First-principles data

lone tungsten adatom on W(110); transition-state theory on PBEsol with r2SCAN+rVV10's prefactor (remark: the same calculation in r2SCAN+rVV10 missed its lab check on barriers); rate constant k_hop(25 °C) per path, easiest direction 0.00010 s⁻¹; rate constant k_hop(100 °C) per path, easiest direction 0.18 s⁻¹; rate constant k_hop(250 °C) per path, easiest direction 940 s⁻¹; rate constant k_hop(400 °C) per path, easiest direction 110000 s⁻¹
a single Ru adatom on Ta(110) under 1.5% of biaxial tension; transition-state theory on r2SCAN+rVV10 (remark: not checked against measurements); rate constant k_hop(25 °C) per path, easiest direction 2.3 s⁻¹; rate constant k_hop(100 °C) per path, easiest direction 560 s⁻¹; rate constant k_hop(250 °C) per path, easiest direction 290000 s⁻¹; rate constant k_hop(400 °C) per path, easiest direction 9.1e+06 s⁻¹
single W adatom on 3% biaxially tensile-strained Cu(100); transition-state theory on RPBE with r2SCAN+rVV10's prefactor (remark: not checked against measurements; the adatom is metastable, as it's lower once it enters or rearranges the surface; functionals disagree on its spin); rate constant k_hop(25 °C) per path, easiest direction 3.1 s⁻¹; rate constant k_hop(100 °C) per path, easiest direction 750 s⁻¹; rate constant k_hop(250 °C) per path, easiest direction 390000 s⁻¹; rate constant k_hop(400 °C) per path, easiest direction 1.3e+07 s⁻¹
a single Ir adatom on Ir(111) with Ge in a quarter of its top layer; transition-state theory on r2SCAN+rVV10 (remark: not checked against measurements; the adatom is metastable, as it's lower once it enters or rearranges the surface; the adatom is partly embedded, or the surface buckles under it; the added element's arrangement is assumed); rate constant k_hop(25 °C) per path, easiest direction 720 s⁻¹; rate constant k_hop(100 °C) per path, easiest direction 65000 s⁻¹; rate constant k_hop(250 °C) per path, easiest direction 1.1e+07 s⁻¹; rate constant k_hop(400 °C) per path, easiest direction 1.9e+08 s⁻¹
a single Ru adatom on Mo(110) with Ir in a quarter of its top layer; transition-state theory on RPBE with r2SCAN+rVV10's prefactor (remark: not checked against measurements; the added element's arrangement is assumed); rate constant k_hop(25 °C) per path, easiest direction 0.043 s⁻¹; rate constant k_hop(100 °C) per path, easiest direction 24 s⁻¹; rate constant k_hop(250 °C) per path, easiest direction 34000 s⁻¹; rate constant k_hop(400 °C) per path, easiest direction 1.9e+06 s⁻¹
Ru adatom (single) on Ru(0001), top layer Ru_3Zn in composition; transition-state theory on r2SCAN+rVV10 with PBEsol's prefactor (remark: not checked against measurements; the slab's magnetism may be an artefact; the added element's arrangement is assumed); rate constant k_hop(25 °C) per path, easiest direction 8.3e-06 s⁻¹; rate constant k_hop(100 °C) per path, easiest direction 0.029 s⁻¹; rate constant k_hop(250 °C) per path, easiest direction 320 s⁻¹; rate constant k_hop(400 °C) per path, easiest direction 55000 s⁻¹
a single Cu adatom on Co(0001) with Ir in a quarter of its top layer; transition-state theory on r2SCAN+rVV10 with RPBE's prefactor (remark: not checked against measurements; the added element's arrangement is assumed); rate constant k_hop(25 °C) per path, easiest direction 2.2e+10 s⁻¹; rate constant k_hop(100 °C) per path, easiest direction 5.2e+10 s⁻¹
a single Cl adatom on Ti(0001); transition-state theory on PBEsol (remark: the same calculation in r2SCAN+rVV10 missed its lab check on barriers; the program warned about an electronic state); rate constant k_hop(25 °C) per path, easiest direction 3.8e+10 s⁻¹; rate constant k_hop(100 °C) per path, easiest direction 9.5e+10 s⁻¹
one nickel atom adsorbed on a graphene sheet; transition-state theory on r2SCAN+rVV10 (remark: this method missed its lab check on barriers); rate constant k_hop(25 °C) per path, easiest direction 1.8e+08 s⁻¹; rate constant k_hop(100 °C) per path, easiest direction 1.3e+09 s⁻¹; rate constant k_hop(250 °C) per path, easiest direction 1.3e+10 s⁻¹; rate constant k_hop(400 °C) per path, easiest direction 4.7e+10 s⁻¹
single Cu adatom on a pseudomorphic Cu monolayer on Rh(111); transition-state theory on PBEsol (remark: not checked against measurements; the added element's arrangement is assumed; only a scale, as the barrier is under 3 kT); rate constant k_hop(100 °C) per path, easiest direction 1.6e+11 s⁻¹; rate constant k_hop(250 °C) per path, easiest direction 3.4e+11 s⁻¹; rate constant k_hop(400 °C) per path, easiest direction 5.2e+11 s⁻¹
single Sn atom adsorbed on the bare Ta-terminated θ-TaN(0001) surface; transition-state theory on rev-vdW-DF2 (remark: the same calculation in r2SCAN+rVV10 missed its lab check on barriers); rate constant k_hop(25 °C) per path, easiest direction 1.6e+09 s⁻¹; rate constant k_hop(100 °C) per path, easiest direction 6.7e+09 s⁻¹; rate constant k_hop(250 °C) per path, easiest direction 3.3e+10 s⁻¹; rate constant k_hop(400 °C) per path, easiest direction 8.1e+10 s⁻¹
lone Co ad-atom on Pt(111); transition-state theory on PBEsol with r2SCAN+rVV10's prefactor (remark: the same calculation in r2SCAN+rVV10 missed its lab check on barriers); rate constant k_hop(25 °C) per path, easiest direction 1.1e+08 s⁻¹; rate constant k_hop(100 °C) per path, easiest direction 6.7e+08 s⁻¹; rate constant k_hop(250 °C) per path, easiest direction 5.3e+09 s⁻¹; rate constant k_hop(400 °C) per path, easiest direction 1.7e+10 s⁻¹